First-principles data

- CNC(CH2)NC* → CH2CNC* + CN* on Ru(0001) with 3.9 CN/nm² preadsorbed, periodic surface cell of 1.02 square nanometres: optB88-vdW//rev-vdW-DF2 (remark: the same calculation in rev-vdW-DF2 missed its lab check on clean surfaces' barriers; the layer rearranges into a higher form than its reference, and a lower one may exist) activation barrier from the adsorbed reactant 1.13 eV, reverse activation barrier from the separately adsorbed products 0.54 eV
- H–I bond scission of HI* to H* + I* over Mo(111): RPBE//rev-vdW-DF2 activation barrier from the adsorbed reactant 0.15 eV, energy of the transition state relative to the gas-phase reactant -0.04 eV